Computed values

Q: What does DFT-r2SCAN give for Ni5PdS8 (F-43m)?
A: The mean Bader basin volume V_Bader of Ni is 10.0 Å^3, the mean Bader basin volume V_Bader of Pd is 18.6 Å^3 and the mean Bader basin volume V_Bader of S is 18.5 Å^3.

Q: What does DFT-r2SCAN give for Cu6GeNbS8 (P6_3mc)?
A: The mean Bader basin volume V_Bader of Cu is 13.6 Å^3, the mean Bader basin volume V_Bader of Ge is 13.6 Å^3, the mean Bader basin volume V_Bader of Nb is 12.5 Å^3 and the mean Bader basin volume V_Bader of S is 24.4 Å^3.